First-principles data

Calculations on the (11$\bar{2}$0) facet of ruthenium trioxide [P6$_{3}$22] (11.8-Å-thick slab) with PBEsol yield a surface energy γ of 0.76 J/m2. With HSE06, we obtain for neutral $\mathrm{V_{Ge}}$ in BaAlGe [P6$_{3}$/mmc] (48-site supercell) a N(E) within ~0.4 eV of E$_{F}$ of 0.434 states/eV per atom. With rVV10, we obtain for a sheet of WTe2 [P-6m2] (3 layers) (remark: doubtful) an electron affinity of 3.90 eV. Calculations on C substituting for N in Sc4Ge2N [I4/mmm] (1 in 5) with r²SCAN yield a N(E) within ~0.4 eV of E$_{F}$ of 0.607 states/eV per atom. With PBEsol+SOC, we obtain for the (010) facet of TaMn$_{2}$Co$_{3}$ [Cmmm] (6.2-Å-thick slab) a work function Φ of 4.72 eV. Calculations on $\mathrm{Mn_{Nb}}$ (site 1 of 2) in Nb$_{3}$Ni$_{5}$Sb$_{5}$ [P1] (1 in every 6 substituted) with PET-OMat-S (machine-learned potential) yield a substitution energy of 0.86 eV. Calculations on neutral $\mathrm{V_{Co}}$ in Ru$_{6}$CoAg [P4/mmm] (32-site supercell) with r²SCAN yield a N(E) within ~0.4 eV of E$_{F}$ of 1.383 states/eV per atom. Calculations on neutral $\mathrm{V_{Sn}}$ in Sc$_{2}$ZnSnN$_{4}$ [Pm] (32-site supercell) with WC (remark: doubtful: the moment doesn't fit the electron count, so bands are partly filled on this k-mesh) yield a total magnetic moment per cell of 2.667 μ_B and a maximum site-projected spin moment of 0.418 μ_B. With MS1, we obtain for BeZnS$_{2}$ [Cm] a theoretical energy band gap of 3.42 eV. With rVV10, we obtain for the (0001) facet of Pt$_{3}$Te$_{8}$ [R$\bar{3}$] (10.8-Å-thick slab) (remark: doubtful: it includes the strain energy of another functional's geometry) a surface energy γ of 0.50 J/m2. Calculations on the (100) facet of InGa$_{4}$P$_{4}$Sb [Imm2] (7.9-Å-thick slab) with HSE06 yield an electron affinity of 3.75 eV. Calculations on CaHgI2 [R-3m] with HSE06 yield a theoretical direct gap E$_{g}$,dir of 4.334 eV. With HSE03, we obtain for the (0001) surface of Mg3YSc3 [P63/m] (5.2 Å film) a work function Φ of 3.59 eV. Calculations on S substituting for Se in Cd3Se2Te [Imm2] (1 in 10) with DD-RSH-CAM+SOC yield a theoretical widest gap in the density of states around E$_{F}$ of 1.468 eV and a theoretical highest occupied to lowest unoccupied eigenvalue gap of 1.468 eV. Calculations on P substituting for Te (next to 3 Pd) in HfPdTe4 [P-3m1] (1 in 16) with LDA yield a N(E) within ~0.4 eV of E$_{F}$ of 0.369 states/eV per atom. With HSE03, we obtain for the (010) facet of La$_{5}$Ag$_{4}$ [C2/m] (6.0-Å-thick slab) (remark: doubtful: it includes the strain energy of another functional's geometry) a surface energy γ of 0.75 J/m2.